Computed values

Ti$_{2}$AlN(0001) (P6$_{3}$/mmc) with a Co(111) (Fm$\bar{3}$m) overlayer by r²SCAN+rVV10 => work of interfacial separation 5.24 J/m^2, shortest distance across the interface 2.38 Å, contact potential difference (CPD) 0.09 eV
Si$_{2}$N$_{2}$O(110) (Cmc2$_{1}$) with an InGaZnO$_{4}$(11$\bar{2}$0) (R3m) overlayer by r²SCAN+rVV10 => work of interfacial separation 2.20 J/m^2, shortest distance across the interface 1.63 Å, interfacial dipole shift -1.36 eV